DFT results

Calculations on the band of the O-H stretch of OH bonded to Ge (one mode per cell) at the reacting site after the step Ge-O-H* + HfCl4 → Ge-O-HfCl3* + HCl (earlier: GeCl4 binds at O-H and loses Cl as HCl, then H2O replaces the grafted group's Cl with OH, releasing HCl (three times)) on α-cristobalite SiO2(101) slab bearing 4.9 single silanols (≡Si-OH) per square nanometer of surface (A_cell = 1.6 nm²) with rev-vdW-DF2 (remark: such values missed their lab check in r2SCAN+rVV10; the product may have lower forms) yield a harm. freq. of 3604 cm^-1.
Calculations on the phosphorus–sulfur complex (PGe–SGe) in Ge (at the measured lattice, charge +1, C3v symmetry, local vibrational mode: the highest of 2, 2-fold degenerate) with PBEsol yield a harmonic vibrational frequency (64-site supercell, single k-point) of 338 cm^-1.
Calculations on the band of the skeletal bend at C bonded to two C and three Ru (mixed with the Ru-C stretch of CH bonded to two C and Ru; bend of CH bonded to two C and Ru; one mode per cell) at the reacting site after the step C5H5* → C5H4* + H* (earlier: Cp is adsorbed alone) on pristine Ru(0001) (A_cell = 1.0 nm²) with PBEsol (remark: such values missed their lab check in r2SCAN+rVV10; the product may have lower forms) yield a harm. freq. of 636 cm^-1.
With rev-vdW-DF2, we obtain for the band of the rock of CH3 bonded to C (mixed with the rock of CH2 bonded to C and N; the lower in wavenumber of 2 such; 2 modes per cell) at the reacting site after the step N-H* + Hf(NEtMe)4 → N-Hf(NEtMe)3* + HNEtMe on Si(100)-(2×1), with one NH2 and one H on each dimer, and every NH2 on the same side of the row (1.2 nm² cell) (remark: the product may have lower forms) an intensity-weighted mean harmonic frequency of 768 cm^-1.
With PBEsol, we obtain for the band of the antisymmetric deformation of CH3 bonded to Mo and Si (mixed with the umbrella of CH3 bonded to Mo and Si; the lower in wavenumber of 2 such; one mode per cell) at the reacting site after the step SiHMe3 → SiMe3* + H* on pristine Mo(110) (A_cell = 1.1 nm²) (remark: such values missed their lab check in r2SCAN+rVV10; the product may have lower forms) a harm. freq. of 1209 cm^-1.
Calculations on the band of the symmetric C-H stretch of CH3 bonded to C (2 modes per cell) at the reacting site before the step O-H* + O-SiH2(NEt2)* → (O)2SiH2* + HNEt2 (earlier: SiH2(NEt2)2 binds at O-H and loses NEt2 as HNEt2) on amorphous InGaZnO4 with a surface OH density of 6.9 nm⁻² (A_cell = 1.2 nm²) with rev-vdW-DF2 (remark: such values missed their lab check in r2SCAN+rVV10; one small patch, and a learned potential made the glass) yield an intensity-weighted mean harmonic frequency of 2939 cm^-1.
With r2SCAN+rVV10, we obtain for the band of the Si-O stretch of O bonded to Hf and Si (one mode per cell) at the reacting site after the step O-H* + Si2Cl6 → O-Si(SiCl3)Cl2* + HCl (SiCl3 = trichlorosilyl) on hydroxylated monoclinic HfO2(-111), with 2.3 terminal OH and 2.3 bridging OH per nm² (1.3 nm² cell) (remark: such values missed their lab check in r2SCAN+rVV10; the product may have lower forms) a harm. freq. of 881 cm^-1 and a ν̃_harm with H replaced by ²H of 878 cm^-1.